- rhombohedral NiTeBr (space group #160): rVV10 density of states within about 0.2 eV of the Fermi energy 0.818 states/eV per atom, average Fermi velocity 3.222 10⁵ m/s
- WSe3O12 (space group C2), -2% uniaxial strain along [001]: HSE06 computed minimum vertical band gap 1.810 eV, strain energy per atom 3.541 meV atom⁻¹, axial stress under uniaxial loading (tensile positive) -5.568 GPa
- Pt2Ni3TiAl6 (space group Amm2): PET-OMat-S (machine-learned potential) bulk modulus B 149 GPa
- C34H16 (space group P21/c), -2.25% biaxial strain in the (001) plane: SCAN+rVV10 electron band mass 1.24 m0
- Ba2UMnO6 (space group Fm-3m): TPSSh magnetization M 0.5 μ_B/atom
- monoclinic LaV2O6 (space group #12), +1.5% biaxial strain in the (010) plane: HSE06 computed band gap 0.0 eV
- tetragonal Pd6IrPt (space group #123): SevenNet-l3i5 (machine-learned potential) bulk modulus B 209 GPa
- trigonal Ga5B3N7As (space group #156): HSE06 (remark: doubtful: it includes the strain energy of another functional's geometry) ΔEf -0.3 eV/atom